Computed values

An F atom (in F5Mo; bonded to Mo, and to Hf of the surface) of reacted MoF6 (split into F5MoO (with O from the slab, on Hf) and F (on Hf)) on hydroxylated monoclinic HfO2(001), with 7.6 bridging OH per nm² (coverage 0.95 per nm²) was studied in PBEsol ΔSCF on r2SCAN+rVV10 geometries (remark: its lab check passed, but had no case like this; other products may be lower), where its F 1s core-level binding energy (CLBE, from the surface's pre-adsorption vacuum level, aligned to one measured peak) equals 689.87 eV.
Within DLPNO-CCSD(T)/CBS//B3LYP-D4 plus ωB97M-V/SMD solvation, Si-Si scission by F⁻(aq) (Si model cluster: Si(OH)3-SiH2SiH3) (1 M etchant, 3 more waters treated explicitly, associative channel) (remark: this method missed its lab check) is found to have a reactant-complex free energy at 25 °C, referenced to the free reactants of 15.9 kJ/mol, a Gibbs energy of activation Δ‡G for TS1 measured from the isolated reactants (formation of the Si-F bond, 25 °C) of 47.8 kJ/mol, a Gibbs energy change from the separated reactants to the first intermediate (adduct) at 25 °C of 24.0 kJ/mol, a ΔG‡ of TS2 (Si–Si scission, 25 °C) measured from the separated reactants of 43.6 kJ/mol, a Gibbs energy of the 2nd intermediate with respect to the infinitely separated reactants at 25 °C (bond ruptured, new group attached to the centre) of 14.5 kJ/mol and a ΔG‡ for H transfer via TS3 measured from the separated reactants at 25 °C of 23.9 kJ/mol.
Within r2SCAN+rVV10, the reaction O-H* + O-TiBr3* → (O)2TiBr2* + HBr (later ligand exchange; following O-H* + TiBr4 → O-TiBr3* + HBr; the grafted Ti is bonded to one O and one OH of the surface) on amorphous SiO2 with 4.1 OH per nm² (1.45 nm² cell) (remark: this method missed its lab check on barriers; one patch of a glass that a learned potential made) is found to have an activation energy of 0.59 eV and an Eb,rev referenced to the adsorbed products of 0.38 eV.
bulk AlAs (F-43m) in which Be substitutes for 6.25% of the Al (N_Be = 1.4×10²¹ cm⁻³) (periodic charge-neutral doping, pristine r2SCAN lattice constants) was studied in DFT-r2SCAN (remark: not checked against measurements), where its direction-averaged linear strain of the lattice at zero stress equals -0.492 %, its linear lattice strain per unit dopant concentration equals -3.61 Å^3 and its calculated ΔEg from dopant-induced strain only equals -0.022 eV.
An In atom (bonded to 6 O; 2.76 Å from the defect) at interstitial H (charge -1; as a hydroxyl; nearest metals Ga at 2.4 Å, In at 2.8 Å, Zn at 2.9 Å, Zn at 3.0 Å and Ga at 3.6 Å) in amorphous indium gallium zinc oxide with an atomic ratio of In:Ga:Zn = 3:2:1 was studied in LAK on r2SCAN geometries (remark: such values missed their lab check, which had only other elements; a learned potential made the glass; it may ionize in a larger cell; metals trap two of the electrons, and in HSE06 such forms are almost never as stable as charge +1; includes a lasting rearrangement of the glass), where its ¹¹⁵In nuclear quadrupole coupling constant (C_Q) equals -231 MHz.
a single Pb adatom on 1L-WS2 was studied in transition-state theory on r2SCAN+rVV10 (remark: this method missed its lab check on barriers), where its k_hop per path along the easiest direction (T = 25 °C) equals 1.7e+07 s⁻¹, its k_hop per path along the easiest direction (T = 100 °C) equals 1.4e+08 s⁻¹, its k_hop per path along the easiest direction (T = 250 °C) equals 1.5e+09 s⁻¹ and its k_hop per path along the easiest direction (T = 400 °C) equals 5.5e+09 s⁻¹.
H2O2-induced Ge–N bond breaking without O–O dissociation at an oxidized germanium nitride surface in water (cluster model: GeF3-NHGe(OH)3) (1 M etchant, 3 more waters treated explicitly, associative channel) was studied in ωB97M-V/SMD//B3LYP-D4 (remark: this method missed its lab check), where its Gibbs energy of TS4 with respect to the separated reactants at 25 °C, step with Ge-O bond formation and H transfer equals -11.6 kJ/mol, its G_rel of the 4th intermediate (adduct, 25 °C, separated reactants as reference) equals -41.0 kJ/mol, its Gibbs energy change from the separated reactants to the fifth intermediate (adduct) at 25 °C equals -44.6 kJ/mol and its G(product complex) − G(separated reactants) at 25 °C equals -35.9 kJ/mol.
Within RPBE//rev-vdW-DF2, SiCl4* dissociation into SiCl3* and Cl* on the Si-terminated (112) surface of tetragonal WSi2 with 12.1 preadsorbed O atoms per nm² (cell cross-section 1.24 nm^2) (remark: the surface itself rearranges; the barrier may be too high, as the path starts above the reactants' lowest state; the layer rearranges into a higher form than its reference, and a lower one may exist; may include a further rebuilding of the surface; the barrier may be too low, as DFT didn't follow the whole path; the reactant is unbound in this method, so this means little) is found to have a forward activation barrier from the adsorbed reactant of 2.36 eV.
the reaction Pt(CH3)2(cod)* → Pt(cyclo[CH2CH2CHCHCH2CHCHCH])(CH3)2* + H* on Pt(111) (cod: 1,5-cyclooctadiene) was studied in RPBE//rev-vdW-DF2 (remark: it probably has a faster way to split), where its energy of the activated complex relative to the reactant in the gas phase equals 0.82 eV.
Within DFT-r2SCAN, a Zn atom (neighbours O at 1.82, 1.90 and 1.92 Å; nearest metal In at 3.01 Å; 2.4 Å from the defect) at an O vacancy (charge +2; the missing O was bonded to 2 In and 1 Zn; nearest metals In at 2.3 Å, Zn at 2.4 Å, In at 2.6 Å, Zn at 2.9 Å and In at 3.1 Å) in amorphous indium gallium zinc oxide with an atomic ratio of In:Ga:Zn = 4:1:1 (remark: such values missed their lab check; a learned potential made the glass) is found to have a ⁶⁷Zn quadrupole coupling C_Q (eQV_zz/h) of 52.3 MHz and an EFG asymmetry parameter η of 0.44.
One impact of a neutral 25 eV Kr atom on clean Cu(111) surface (normally incident, aimed 0.71 Å from one top-layer Cu atom and 1.90 Å from another, substrate temperature 0 K, depths relative to the highest substrate atom, negative above it) was studied in r2SCAN molecular dynamics (remark: one trajectory, not a mean), where its distance from the projectile to the nearest atom at 1.3 fs equals 4.12 angstrom, its distance from the projectile to the nearest atom at 9.8 fs equals 3.48 angstrom, its distance from the projectile to the nearest atom at 18.4 fs equals 2.85 angstrom, its distance from the projectile to the nearest atom at 27.1 fs equals 2.23 angstrom, its distance from the projectile to the nearest atom at 36.3 fs equals 1.69 angstrom and its distance from the projectile to the nearest atom at 40.8 fs equals 1.61 angstrom.
an extra Sn atom in amorphous SiO2 with one OH group to six Si (charge 0, mean over cells) was studied in DFT-r2SCAN (remark: the glass is a bond-switching model), where its Bader charge of Sn at the transition state of migration equals 1.25 e, its total magnetic moment at the transition state of migration equals 0.0 μ_B, its NN distance of Sn (migration transition state, TS) equals 1.76 angstrom and its distortion energy of the amorphous matrix at the saddle point for migration equals 6.95 eV.
O_{i} in niobium monocarbide in Fm-3m, cubic (competing low-energy geometry, O_C plus the kicked-out C in an off-lattice position, O coordination: 6 Nb + 1 C, d(O–nearest ideal C site) = 0.36 Å) was studied in DFT-r2SCAN, where its energy quantum of the softest of the three localised oxygen vibrations with the host held fixed equals 37 meV, its O vibrational energy ħω (middle of three modes, frozen host lattice) equals 40 meV and its highest vibrational mode energy ħω of O (host atoms fixed) equals 52 meV.
A Zn atom (bonded to 4 O; 4.00 Å from the defect) at an O vacancy holding two H (charge 0; as two H on metals; the missing O was bonded to 1 Ga and 3 Zn; nearest metals Zn at 2.0 Å, Ga at 2.2 Å, Zn at 2.3 Å, Zn at 2.3 Å and Ga at 3.3 Å) in amorphous Ga-Zn oxide (Ga:Zn = 1:2) was studied in DFT-r2SCAN (remark: not checked against measurements; a learned potential made the glass; with the core hole its sign may differ), where its ΔEB(Zn 1s, initial state) with respect to the pristine-film Zn average equals 0.14 eV and its Zn 1s binding energy shift in the initial-state approximation, relative to the same atom without the defect equals 0.10 eV.
the aqueous equilibrium [MoO(OH)3(H2O)] + H3PO4 ⇌ [MoO(H2PO4)(OH)2(H2O)2] (ligand, in any protonation state: phosphate) was studied in PBE0-D3(BJ)/SMD//B3LYP-D4 with no outer waters (remark: not checked against measurements, and ωB97M-V/SMD's mean absolute error on binding constants is 9.3 log units), where its decimal logarithm of the equilibrium constant K at 25 °C equals 4.8.
An ordered monolayer of C6H6O (R-OH → RO* + H*, R = phenyl, H* on a surface anion) on pristine RuO2(110) was studied in rev-vdW-DF2 (remark: not checked against measurements; r2SCAN+rVV10's magnetism here may be an artefact; a small difference, which magnifies errors; at one density or more, without spin, though the layer may be magnetic), where its energy change per molecule added on taking the packing density from 2.55 to 3.40 per nm² (negative if energy is released) equals -1.0 eV and its energy change per molecule added on taking the packing density from 3.40 to 5.10 per nm² (negative if energy is released) equals -1.1 eV.
A C atom (bonded to 3 H, and to 2 Mo of the surface) of intact adsorbed AlHMe2 on bare Mo(110) (coverage 0.89 per nm²) was studied in PBEsol ΔSCF on r2SCAN+rVV10 geometries (remark: not checked against measurements; partly dissociated, with a bond stretched by over 18%; at best metastable, as a reacted form is lower), where its core-level C 1s binding-energy shift (relative to C bonded to 3 H and Al in gaseous AlHMe2, after adding the adsorbate-free surface's work function) equals -0.84 eV.
Within DFT-HSE06, S on N's site next to Ti on Al's site in wurtzite AlN in P63mc (charge +1, spin 1/2, about Cs symmetry, nucleus: Al with 4 N at 1.85 to 1.94 Å, 2.72 Å from the atom with the most spin) is found to have a net spin within the atom's Voronoi cell of 0.006 electrons.
Within transition-state theory on r2SCAN+rVV10, the reaction O-H* + O-TiI3* → (O)2TiI2* + HI (later ligand exchange; following O-H* + TiI4 → O-TiI3* + HI; the grafted Ti is bonded to one O and one OH of the surface) on hydroxylated (001) surface of anatase TiO2, bearing 4.7 terminal OH groups per square nanometre (periodic surface cell, 1.28 nm²) (remark: this method missed its lab check on barriers) is found to have a lg(k/s⁻¹) at 100 °C of 7.9, a lg(k/s⁻¹) at 200 °C of 8.8, a lg(k/s⁻¹) at 300 °C of 9.3 and a lg(k/s⁻¹) at 400 °C of 9.8.
Ru_{Ti} in antiferrodistortive STO (charge +1, spin 3/2, about C1 symmetry, nucleus: Ru with 6 O at 1.90 to 1.96 Å, part of the defect and with the most spin) was studied in DFT-HSE06 (remark: not checked against measurements; some of the distortion may be the host's own), where its ¹⁰¹Ru nuclear quadrupole coupling constant e²qQ/h equals -5.16 MHz and its EFG asymmetry parameter η equals 0.31.
Within PBEsol on HSE06 geometries, a Cu_{Zn}-Va_{O} pair in zinc(II) oxide (q = 0, S = 1/2, approximate Cs symmetry) (remark: this charge is never the stable one; not a gapped ground state in this method) is found to have a net unpaired spin on all copper atoms combined of 0.46 electrons, a net unpaired spin on all oxygen atoms combined of 0.38 electrons and a net unpaired spin on all zinc atoms combined of 0.17 electrons.
The band of the Ru-C stretch of CH3 bonded to Ru (one mode per cell) at the reacting site after the step Pt(MeCp)Me3 → Pt(MeCp)Me2* + Me* on ruthenium(0001) carrying a quarter monolayer of oxygen in hcp hollows, (2×2) (supercell cross-section 1.0 nm²) was studied in DFT-PBEsol (remark: such values missed their lab check in r2SCAN+rVV10; the product may have lower forms), where its ν̃_harm equals 482 1/cm.
Within r2SCAN molecular dynamics, one impact of a neutral 5 eV H atom on bare amorphous Al2O3 (normal incidence, impact line 0.79 Å from an O atom 0.6 Å below the top and 0.88 Å from an Al atom 1.2 Å below the top, slab at 0 K) (remark: one trajectory, not a mean; a learned potential made the glass) is found to have a kinetic energy of the atoms remaining in or on the target in the last MD frame (86 fs) of 0.59 eV, a final ΔE_pot (t = 86 fs) of 0.72 eV and an energy lost to the surrounding solid (modeled as damping) by the end of the simulation at 86 fs of 0.02 eV.
Within ωB97M-V/SMD//B3LYP-D4, Si–O bond cleavage in Si(OH)2F-OSiH3 (a cluster model of SiO2) by HF in aqueous solution (1 M etchant, 4 more waters treated explicitly, associative channel) (remark: this method missed its lab check; in ωB97M-V/SMD it lies below a neighboring minimum, so is no barrier from that side) is found to have a G_rel of the 3rd TS (Si-O bond-breaking step, T = 25 °C, zero at isolated reactants) of 34.4 kJ/mol.
Within r2SCAN on HSE06 geometries, Pt_{Ga} in gallium(III) nitride (charge -1, spin 1, about C3v symmetry, nucleus: Ga with 4 N at 1.90 to 1.96 Å, 3.03 Å from the atom with the most spin, mean of 3 alike) is found to have a ⁶⁹Ga quadrupole coupling constant of -11.9 MHz and a net spin within the atom's Voronoi cell of 0.009 electrons.
a nitrogen dangling bond with two Si neighbours and one Ga neighbour plus an added H atom, near the interface of Si3N4 grown on the polar faces of GaN (a-Si3N4/GaN(0001) Ga-face, interface 1, 1.3 Å into the a-Si3N4) was studied in HISS (remark: one site in one model; a lower structure may be missing; not checked against measurements), where its passivation energy referenced to molecular H2 (negative = exothermic, EF at mid-gap of GaN) equals -1.75 eV.
Within ωB97M-V//ωB97X-D3(BJ), the SiH2⁻ + PH3 dissociation channel of gas-phase SiH2(PH3)⁻ (a loose complex of fragments) (remark: not checked against measurements) is found to have an energy change on dissociation at 0 K of 0.14 eV.
polar orthorhombic (Pca21) Hf0.5Zr0.5O2 with Gd on 12.5% of the cation sites and compensating vacancies on 3.12% of the O sites (clamped to the polar phase's (001) plane at 0% biaxial strain, in its own lowest orientation, one quasi-random Hf14Zr14Gd4O62 cell) was studied in DFT (LDA) (remark: not checked against measurements; 4f levels left out), where its calculated VBM–CBM gap (counting any defect levels) equals 3.72 eV.
An O atom (bonded to 2 Ga and 1 Zn; 2.87 Å from the defect) at an O vacancy holding one H (charge -1; as H on metal; the missing O was bonded to 2 Ga and 2 Zn; nearest metals Ga at 1.8 Å, Zn at 2.2 Å, Ga at 2.4 Å, Zn at 3.3 Å and Ga at 3.6 Å) in amorphous indium gallium zinc oxide with an atomic ratio of In:Ga:Zn = 1:3:2 was studied in DFT-r2SCAN (remark: not checked against measurements; a learned potential made the glass; metals trap two of the electrons, and in HSE06 such forms are almost never as stable as charge +1; without the cell's charged background, about 0.2 eV higher per unit of positive charge; with the core hole its sign may differ), where its ΔEB(O 1s, initial state) with respect to the pristine-film O average equals 0.09 eV and its O 1s binding energy shift in the initial-state approximation, relative to the same atom without the defect equals -0.08 eV.
Within ωB97M-V/SMD//B3LYP-D4, the aqueous cleavage of the B-O bond of B(OH)2-OSi(OH)3 (a cluster model of borosilicate glass) by OH⁻ (no further explicit waters, etchant at 1 mol/L, associative path) (remark: this method missed its lab check; with so few waters the barrier may be far off) is found to have a gas-phase electronic term ΔE‡_gas of the Gibbs energy of activation at 25 °C of 85.8 kJ/mol, an implicit solvation term in ΔG‡ (25 °C) of -31.3 kJ/mol, a ZPE contribution to ΔG‡ at 25 °C of -0.2 kJ/mol, a finite-temperature enthalpy correction to the Gibbs free energy barrier (without ZPVE) at 25 °C of -0.4 kJ/mol and an activation entropy term −TΔS‡ at 25 °C of -0.6 kJ/mol.
Al(C2H5)2I* dissociating to Al(C2H5)I* + C2H5* on Al/Cu-terminated θ-CuAl2 (101) was studied in optB88-vdW//rev-vdW-DF2 (remark: this method puts whole depositions too far uphill; a bond is so stretched that an adsorbate may be little more than its pieces), where its reaction energy with each species adsorbed separately equals 0.11 eV.
The reaction AlMe3 → AlMe2* + Me* (dissociative adsorption) on bare InP(110) (1.47 nm² cell) was studied in transition-state theory on RPBE//r2SCAN+rVV10 (remark: r2SCAN+rVV10 missed its lab check on barriers), where its decadic logarithm of the rate per available site in 1/s, from the gas phase over the barrier, at 1 Torr and 400 °C equals -0.9, its log10[k(100 °C)/s⁻¹], starting from the adsorbed state equals 10.5 and its log10[k(200 °C)/s⁻¹], starting from the adsorbed state equals 11.1.